DFT results

Calculations on the (11-20) facet of Ga5KN5H (P3m1) with r2SCAN meta-GGA yield an ionization energy of 3.11 eV.
Calculations on AuCuTl2Ge2Te6 (C2/c) with r2SCAN meta-GGA yield a volume of 32.9 Å³/atom.